First-principles data

Compound & Space group & Functional & Remark & Result \\
\hline
Ti6PdSn & P3 & HSE06 & - & cell volume per atom 16.9 Å3/atom \\
Cs₄Pb₂Cl₄IBr₃ & Amm2 & rSCAN & doubtful & Im(ñ) at 193 nm 0.653 \\